{"compound": "O13 V6", "space_group": "P-1, #2", "method": "HSE06", "Young's modulus in HSE06 [GPa]": 190, "shear modulus in HSE06 [GPa]": 73, "bulk modulus [GPa]": 162.4}
{"compound": "As2 Rh1", "space_group": "P21/c, #14", "method": "r²SCAN", "density [g/cm³]": 8.01, "energy above competing phases [meV/atom]": -64, "cohesive energy [eV/atom]": 4.29, "observed": "density 8.127 g/cm³ (arsenopyrite, 298 K)"}